First-principles data

1. Cu₃Co₂Pt₄ in C2/m, monoclinic: GAM net magnetization 0.59 μB per atom
2. NbMnRuIr in F-43m, (110) surface, 4.4 Å film: PBEsol+SOC net magnetization 0.93 μB per atom